Within DFT-r2SCAN, the BCC Mo(110)/FCC Cu(111) contact with 7.8 × 10¹⁴ atoms/cm² of interfacial oxygen (stacking from bottom to top, 11:14 coincidence cell, strain ≤ 1.7%, close-packed rows rotated by 4° from one crystal to the next) (remark: an idealized interface) is found to have a mean Bader charge of the interlayer's O atoms of -1.14 e, a shortest O-Cu distance of 1.91 Å and a shortest O-Mo distance of 2.00 Å.

Within DFT-r2SCAN, the bcc molybdenum (110) junction with an approximately 4 Å thick melt-quenched MoO2 film at the interface (lowest-E of 3 small models, layers in order from the bottom up, parallel close-packed rows) (remark: a learned potential made the glass; the film has reacted with the leads) is found to have a mean Bader charge of the interlayer's O atoms of -1.16 e and a mean Bader charge of the interlayer's Mo atoms of 1.15 e.

Within DFT-r2SCAN, the fcc Cu(111)/O/fcc Cu(111) junction with 7.5 O atoms per nm² (bottom-to-top order, close-packed directions parallel, both leads aligned) (remark: an idealized interface) is found to have a mean Bader charge of the interlayer's O atoms of -1.15 e and a shortest O-Cu distance of 1.94 Å.

Within DFT-r2SCAN, the CsCl-type RuAl(110) / O (3.2 atoms/nm²) / CsCl-type RuAl(110) stack (written bottom/top, parallel close-packed rows) (remark: an idealized interface) is found to have a mean Bader charge of the interlayer's O atoms of -1.45 e, a shortest O-Al distance of 1.81 Å and a shortest O-Ru distance of 2.13 Å.

an interlayer of oxygen (6.7 atoms/nm²) sandwiched between two (0001) surfaces of C40-type NbSi2 (written bottom/top, parallel close-packed rows) was studied in DFT-r2SCAN (remark: an idealized interface), where its mean Bader charge of the interlayer's O atoms equals -1.56 e, its shortest O-Si distance equals 1.64 Å and its shortest O-Nb distance equals 2.08 Å.

the hcp Ru(0001) / 15.9 O atoms per nm² / fcc Rh(111) junction (listed bottom to top, strain ≤ 0.3%, close-packed rows parallel) was studied in DFT-r2SCAN (remark: an idealized interface), where its mean Bader charge of the interlayer's O atoms equals -0.89 e, its shortest O-Ru distance equals 2.04 Å and its shortest O-Rh distance equals 2.05 Å.

the metal-to-metal interface of bcc Mo(110) with an interfacial O dose of 55.2 × 10¹⁴ at/cm² (written bottom/top, parallel close-packed rows) was studied in DFT-r2SCAN (remark: an idealized interface; a lower structure may exist), where its mean Bader charge of the interlayer's O atoms equals -1.10 e and its shortest O-Mo distance equals 1.77 Å.

the junction of two C54 TiSi2(001) slabs with an interlayer of 15.3 oxygen atoms per nm² (named from the bottom of the stack upward, close-packed rows mutually parallel, a and c taken as the shortest and longest axes) was studied in DFT-r2SCAN (remark: an idealized interface; a lower structure may exist), where its mean Bader charge of the interlayer's O atoms equals -1.54 e, its shortest O-Si distance equals 1.58 Å and its shortest O-Ti distance equals 1.92 Å.

the FeB-type TiSi(010) / O (3.1 atoms/nm²) / FeB-type TiSi(010) stack (written bottom/top, parallel close-packed rows) was studied in DFT-r2SCAN (remark: an idealized interface; a lower structure may exist), where its mean Bader charge of the interlayer's O atoms equals -1.53 e, its shortest O-Si distance equals 1.70 Å and its shortest O-Ti distance equals 2.00 Å.